Computed values

SrH₄O₂BrCl (space group Cm, no. 8)
functional: hybrid DFT (HSE06)
remark: doubtful: it relaxed to a cell whose proportions differ from the given one's by over 8%
ΔEf: -1.56 eV atom⁻¹

Ga₂Li₂Se₃S (space group C2, no. 5)
functional: DFT (r2SCAN)
volume per atom: 22.5 A^3/atom